DFT results

Ti5NbAl4 (space group P4/mmm) by r²SCAN → reflectivity for light of wavelength 450 nm 53 %, reflectivity for light of wavelength 550 nm 57 %, reflectivity for light of wavelength 633 nm 58 %, reflectivity for light of wavelength 650 nm 58 %
hexagonal Mg15Al (space group P-6m2) by r²SCAN → reflectivity for light of wavelength 450 nm 91 %, reflectivity for light of wavelength 550 nm 91 %, reflectivity for light of wavelength 633 nm 90 %, reflectivity for light of wavelength 650 nm 91 %